DFT results

compound  case  theory  remark  result
gaseous MoOF2  name: difluorooxomolybdenum  ωB97M-V//ωB97X-D3(BJ)  -  Mo 4d share of the orbital emptied by vertical ionization 77 %; F 2p share of the orbital emptied by vertical ionization 19 %; root-mean-square radius of the orbital emptied by vertical ionization 1.2 Å
H-covered InP(001), 2×2 reconstructed  reaction InCH3(g) + H* → InH(CH3)* (insertion in a surface bond) at a surface P atom, one H on each dimer, 1.39 nm² cell  r²SCAN+rVV10  -  length of the new In-P bond in the product 2.66 Å; length of the new In-H bond in the product 1.71 Å
beta-Si3N4  titanium incorporated on the silicon sublattice (Ti_Si), charge -1, spin 1/2, about Cs symmetry, nucleus: Ti with 4 N at 1.93 to 1.99 Å, part of the defect and with the most spin  DD-PBE0 on HSE06 geometries  not checked against measurements  quadrupole coupling eQVzz/h of ⁴⁷Ti 35.7 MHz
B20-structured CoSi(001) / TiN(111) (Ti-terminated) coincidence interface containing interstitial O  one solute atom per 1.15 nm², matched at 6:15 surface cells, rotated by 0°, TiN strained by 1.5% and -2.4%  PBEsol  the same calculation in r2SCAN missed its lab check; an idealized interface, with no sites tried inside the TiN; the interface was relaxed in a higher electronic state; the conductor would break within itself first  Rice-Wang change in the work of separation per solute atom (negative if embrittling) (solute on the TiN fracture surface) -2.66 eV
Al on the Si site at the (131) twin boundary in C54 TiSi2  substituting on the most open Si site, one solute atom per 0.73 nm², with a the shortest axis and c the longest  r2SCAN  not checked against measurements  segregation energy from a substitutional site in bulk TiSi2 (negative if bound) -0.21 eV
polar Pca2₁ phase of Hf0.5Zr0.5O2 with 6.25 cat.% Ce  (111) film at +3% biaxial strain, one quasi-random Hf15Zr15Ce2O64 cell, uniform polarization reversal with the polar and spacer layers swapping roles  r²SCAN+rVV10  not checked against measurements  switching barrier 48.9 meV per formula unit; energy of the reversed state relative to the start, with the dopants left in place 0.5 meV per formula unit; spontaneous polarization (half the charge switched along c) 42.1 μC/cm²; spontaneous polarization (normal to the film) 23.7 μC/cm²
w-AlN:(Mg,O) with Mg substituting 8.33% of cations and O substituting 8.33% of anions  stress-free, one quasi-random Al44Mg4N44O4 cell, single domain  r²SCAN+rVV10  -  clamped-ion piezoelectric constant e33 -0.39 C/m²; internal-strain part of the piezoelectric constant e33 1.99 C/m²; clamped-ion elastic constant C33 447 GPa
reaction AlH2(iPr-amd)* → AlH(iPr-amd)* + H* on Al/Co-terminated CoAl(110)  iPr-amd: N,N'-diisopropylacetamidinate  RPBE//rev-vdW-DF2  this method puts whole depositions too far uphill  reaction energy (each species adsorbed separately) -0.06 eV
gas-phase dissociation ZrCl(NMe2)⁺ → Zr(NMe2) + Cl⁺  -  ωB97M-V//ωB97X-D3(BJ)  not checked against measurements; a ground state's spin is unsure  dissociation energy at 0 K 12.03 eV
hcp Co  silver at a substitutional site (Ag_Co)  RPBE  this method missed its lab check  change in formation energy at a hydrostatic volume change of -1.5% 134 meV; change in formation energy at a hydrostatic volume change of +1.5% -129 meV; change in formation energy at -2% biaxial strain in the (001) plane 271 meV; change in formation energy at +2% biaxial strain in the (001) plane -256 meV; change in formation energy at -1% strain under uniaxial stress along [100] 37 meV; change in formation energy at +1% strain under uniaxial stress along [100] -36 meV
Ga2O3 (amorphous)  Ga atom (bonded to 5 O; 3.92 Å from the defect) at interstitial H (charge -1; as a hydroxyl; nearest metals Ga at 2.4 Å, Ga at 2.5 Å, Ga at 2.5 Å, Ga at 2.6 Å and Ga at 2.9 Å)  r2SCAN  not checked against measurements; a learned potential made the glass; metals trap two of the electrons, and in HSE06 such forms are almost never as stable as charge +1; without the cell's charged background, about 0.2 eV higher per unit of positive charge; with the core hole its sign may differ  initial-state Ga 1s binding-energy shift (relative to its element's mean in the defect-free film) -0.02 eV; initial-state Ga 1s binding-energy shift (relative to the same atom without the defect) 0.01 eV
the gas-phase dissociative ionization e⁻ + hmds → (CH3)2SiNSi(CH3)3 + CH3⁺ + 2 e⁻  parent molecule: bis(trimethylsilyl)aminyl radical  ωB97M-V//ωB97X-D3(BJ)  not checked against measurements  thermochemical threshold energy at 0 K 11.35 eV
an isolated pair of neutral Lu and Pt atoms  lowest electronic state found, relative to the separate atoms  scalar-relativistic MP2  not checked against measurements; lacks spin-orbit coupling, which matters here  interaction energy (1.1 Å apart) 164.7 eV; interaction energy (1.2 Å apart) 99.47 eV; interaction energy (1.3 Å apart) 59.35 eV; interaction energy (1.4 Å apart) 34.47 eV; interaction energy (1.5 Å apart) 18.72 eV; interaction energy (2 Å apart) -5.085 eV
dried amorphous SiO2, with strained, exposed Si and 1.4 free OH per nm²  C atom (in C9H24N3Zr; bonded to 2 H, N and C; C-N 1.47 Å, C-C 1.53 Å) of reacted Zr(NEtMe)4 (split into C9H24N3Zr (on O and Si) and C3H8N (on Si)), coverage 0.69 per nm²  r²SCAN ΔSCF on r²SCAN+rVV10 geometries  its lab check passed, but had no case like this; one small patch, and a learned potential made the glass; the surface is metastable, as it has a lower form; other products may be lower  core-level C 1s binding energy (from the vacuum level of the adsorbate-free surface, calibrated to one measured line) 290.36 eV
P substituting for Mo at the (112)[1-10] symmetric tilt grain boundary in C11b MoSi2  one solute atom per 0.82 nm²  r2SCAN  not checked against measurements; the solute relaxes over 1 Å off that site  segregation energy from a substitutional site in bulk MoSi2 (negative if bound) (most stable site) -2.63 eV
tantalum interstitial in amorphous Cu50Ta50  relaxed from the largest voids, mean over sites  PBEsol on r²SCAN geometries  not checked against measurements; a learned potential made the glass  solution energy (against bulk Ta) 0.89 eV